1. HfO$_{2}$($\bar{1}$11) (monoclinic, fluorinated, F coverage 18.3 nm⁻²), F atom (bonded to B, and to Hf of the surface) of intact adsorbed BF3, adsorption density 0.76 nm⁻²: r2SCAN on r2SCAN+rVV10 geometries (remark: the surface is metastable, as it has a lower form; a bond of the surface opens) Bader charge of F (ground state) -0.81 e, Bader charge of F (with the core hole, counting its charge) -0.03 e, adsorbate's gain of Bader electrons with the core hole (which overstates the charge transfer) 0.15